Computed values

Within GGA-PBEsol, a (0001) slab of Co₂Ir₂Ru (thickness t ≈ 10 Å (ordered-cell indices)) is found to have a DOS near E_F (about ±0.2 eV) of 1.547 states/eV per atom, a spin polarisation near the Fermi level of -7.31 % and a largest local magnetic moment (spin contribution) of 1.254 μ_B.

a (001)-oriented Ga₆Ir₄Y surface (space group No. 121) (d_slab = 4.6 Å) was studied in r²SCAN, where its DOS near E_F (about ±0.2 eV) equals 0.631 states/eV per atom.

Within r2SCAN+SOC, a (100)-oriented NbP₄Ta₃ surface (space group No. 44) (d_slab = 8.2 Å) is found to have a DOS near E_F (about ±0.2 eV) of 0.430 states/eV per atom.

a (100)-oriented Ag₂CaGa₂ surface (space group No. 129) (d_slab = 8.6 Å) was studied in HSE (remark: doubtful), where its DOS near E_F (about ±0.2 eV) equals 0.423 states/eV per atom.

MnPt₅ (space group No. 65) was studied in HSE, where its DOS near E_F (about ±0.2 eV) equals 0.480 states/eV per atom, its spin polarisation near the Fermi level equals 24.16 % and its largest local magnetic moment (spin contribution) equals 4.310 μ_B.

Within GGA-PBEsol, a (110)-oriented Ir₄RuY₅ surface (space group No. 123) (d_slab = 4.8 Å) (remark: doubtful) is found to have a DOS near E_F (about ±0.2 eV) of 0.534 states/eV per atom.

CoTi₃Zn₂ (space group No. 123) was studied in LDA, where its DOS near E_F (about ±0.2 eV) equals 0.778 states/eV per atom.

Ru₄Sc₃V (space group No. 123) was studied in r2SCAN+SOC, where its DOS near E_F (about ±0.2 eV) equals 0.430 states/eV per atom.